Simulation summary

When SrLaMgSbO6 (space group No. 4) is calculated with hybrid DFT (HSE06), the theoretical energy band gap is 5.54 eV.